First-principles data

[HSE06 hybrid DFT] CaTa3S6 (P63/mcm): calculated band gap E_g = 0.00 eV
[HSE06 hybrid DFT] AgAlO2 (#160): calculated band gap E_g = 2.55 eV [expt.: AgAlO2 (β, cristobalite type): band gap = 2.83 eV]
[HSE06 hybrid DFT] Rb6AuBr2Cl3 (#12): calculated band gap E_g = 4.03 eV
[HSE06 hybrid DFT] pyrite-type PdN2: calculated band gap E_g = 0.20 eV
[HSE06 hybrid DFT] Cs3K2UO6 (#12): calculated band gap E_g = 0.62 eV
[HSE06 hybrid DFT] KScGe2O6 (C2/c): calculated band gap E_g = 5.61 eV
[HSE06 hybrid DFT] Cs5AsP4S12 (#84): calculated band gap E_g = 3.07 eV
[HSE06 hybrid DFT] C10H9CdNO8 (#2): calculated band gap E_g = 4.12 eV
[HSE06 hybrid DFT] NH4AuWSe4 (#82): calculated band gap E_g = 1.68 eV
[HSE06 hybrid DFT] Sr8AsP5 (#82): calculated band gap E_g = 0.00 eV
[r2SCAN meta-GGA] LiBiZnF6 (#163): calculated band gap E_g = 4.95 eV
[r2SCAN+U] Rb3BaMn2F9 (#164): calculated band gap E_g = 3.74 eV
[r2SCAN meta-GGA] In12GeBi3 (#123): calculated band gap E_g = 0.00 eV
[HSE06 hybrid DFT] Ac2MgCrO6 (#14): calculated band gap E_g = 2.49 eV
[HSE06 hybrid DFT] LaRhTeO6 (#163): calculated band gap E_g = 4.12 eV
[HSE06 hybrid DFT] ScNbC2 (#194): calculated band gap E_g = 0.00 eV
[r2SCAN+rVV10] CsCdNpTe3 (#63): calculated band gap E_g = 1.07 eV
[GW (G0W0@r2SCAN)] BaLu2O4 (Pnma): calculated band gap E_g = 5.42 eV
[r2SCAN+rVV10] C14H10N2 (P21/c): calculated band gap E_g = 2.70 eV
[HSE06 hybrid DFT] MgZnTe2 (#31): calculated band gap E_g = 2.70 eV
[HSE06 hybrid DFT] Cs2(SH)I (#11): calculated band gap E_g = 4.54 eV
[r2SCAN meta-GGA] Cd2UWO8 (#65): calculated band gap E_g = 1.84 eV
[HSE06 hybrid DFT] KNa2O(OH) (#107): calculated band gap E_g = 3.84 eV
[r2SCAN meta-GGA] Sr4Cu (#87): calculated band gap E_g = 0.00 eV
[HSE06 hybrid DFT] Cs2MnTaS4 (#70): calculated band gap E_g = 0.56 eV
[HSE06 hybrid DFT] Zn2Fe7O12 (#141): calculated band gap E_g = 0.72 eV
[r2SCAN meta-GGA] FeCoIr3 (#160): calculated band gap E_g = 0.00 eV
[r2SCAN meta-GGA] TiPd2Au (#123): calculated band gap E_g = 0.00 eV
[HSE06 hybrid DFT] Ag2Te2Se (#2): calculated band gap E_g = 0.00 eV
[r2SCAN+rVV10] CsAgCdTe2 (#119): calculated band gap E_g = 1.46 eV
[HSE06 hybrid DFT] CaPbCdO2Cl2 (#8): calculated band gap E_g = 4.04 eV
[r2SCAN+rVV10] C14H11N2O11Tb (#2) (remark: 4f levels left out): calculated band gap E_g = 3.02 eV